| compound | case | functional | remark | change in the electron barrier on polarization switching (pointing away from the electrode minus toward it) [eV] |
|---|---|---|---|---|
| tetragonal (P4mm) BaTiO3(001) sandwiched between short-circuited V(001) electrodes | 17 cation layers, TiO2-terminated, bcc V strained to match the film, abrupt interfaces, single domain | PBEsol with a finer k-mesh on r2SCAN+rVV10 geometries | the same calculation in r2SCAN+rVV10 missed its lab check; the electrode is strained by up to 5.9%; carriers spilled into the film in r2SCAN+rVV10, so barriers and fields reflect a pinned band edge, not the interface; includes any change in the interface's bonding | 0.20 |
| short-circuited Pt(111)/wurtzite Al0.67Sc0.33N(0001)/Pt(111) capacitor | 8 cation planes thick, ordered alloy with zigzag chains of the rarer cation, fcc Pt strained to fit the film, abrupt single-domain model, with Al in place of all the outermost cations at its top interface, at the top electrode | PBEsol on r2SCAN+rVV10 geometries | the same calculation in r2SCAN+rVV10 missed its lab check; includes any change in the interface's bonding | 0.05 |
| shorted FeCAP made of (001)-oriented Pca21 Hf0.5Zr0.5O2 and (111)-oriented, titanium-terminated TiN electrodes | 8 cation planes thick, ordered alloy, rock-salt TiN strained to fit the film, abrupt single-domain model, polarization counted from cubic fluorite, with 1/6 O removed for each outermost cation at its top interface, at the top electrode | PBEsol on r2SCAN+rVV10 geometries | the same calculation in r2SCAN+rVV10 missed its lab check; a band edge is near the Fermi level in r2SCAN+rVV10, so carriers may spill into the film; includes any change in the interface's bonding | 0.40 |
| a shorted capacitor of wurtzite Al0.67Sc0.33N (0001) between Al(111) electrodes | 8 cation planes thick, ordered alloy with zigzag chains of the rarer cation, fcc Al strained to fit the film, abrupt single-domain model, with 1/3 N removed for each outermost cation at its top interface, at the bottom electrode | LDA on r2SCAN+rVV10 geometries | the same calculation in r2SCAN+rVV10 missed its lab check; an electrode reconstructed; a band edge may be pinned at the Fermi level; includes any change in the interface's bonding | -0.20 |